When a wurtzite gallium monoarsenide(11-20) slab (4.0 Å slab) is calculated with PBE+D4, the theoretical energy band gap is 1.78 eV. Experiment gives bulk GaAs (zincblende, F-43m) a band gap of 1.43 eV.